First-principles data

According to hybrid DFT (HSE06), rock salt scandium phosphide [#225] has a density of states within about 0.4 eV of the Fermi level of 0.075 states/eV per atom.
According to rev-vdW-DF2, monoclinic Sn₄Ge₄SeSTe₆ [#8] (remark: doubtful: the gap is so narrow that the bands may be inverted) has a mean electron effective mass of 0.18 m_e.
At the DFT (PBEsol) level, a neutral Se-on-Cd antisite (site 1 of 2) in Cd3SnSe4 [P4/mmm] (32-atom cell, from the pure elements) shows a formation energy of 1.6 eV.
At the DFT-LDA level, neutral S on the As site in monoclinic arsenic monosulfide [#12] (36-atom cell) shows a density of states within about 0.4 eV of the Fermi level of 0.143 states/eV per atom.
According to hybrid DFT (HSE06), rhombohedral Zn₂Au₄LaMg [#166] has a density of states within about 0.2 eV of the Fermi level of 0.378 states/eV per atom.
According to r2SCAN+SOC, Sb substituting for P (8-fold site) in MgY2Rh4P3 [C222] (1 in 9) has a density of states within about 0.4 eV of the Fermi level of 0.431 states/eV per atom.
According to r2SCAN+rVV10, Ni5O8 [C2/m] (remark: not the ground state) has a largest spin moment on one atom of 1.571 μB.
At the DFT (PBEsol) level, neutral Ag on the In site in cubic InAgAuCa [#216] (32-atom cell, from the pure elements) (remark: doubtful) shows a formation energy of 0.5 eV.